With PET-MAD-S 1.6 (machine-learned potential), we obtain for GaAlCa2N2 (Pmma) a ΔE relative to the P4mm configuration of 11.00 meV atom⁻¹.

With PET-MAD-S 1.6 (machine-learned potential), we obtain for WV2ZrN2 (Pmma) a ΔE relative to the P4mm configuration of -50.03 meV atom⁻¹.

With LAK, we obtain for MoWNbTa (P4/nmm) (remark: doubtful: it includes the strain energy of another functional's geometry) a ΔE relative to the P4mm configuration of 1.810 meV atom⁻¹.

With DFT-HSE06, we obtain for Sn4Cu2NbZr (Cm) (remark: doubtful: it includes the strain energy of another functional's geometry) a ΔE relative to the P4mm configuration of -1.278 meV atom⁻¹.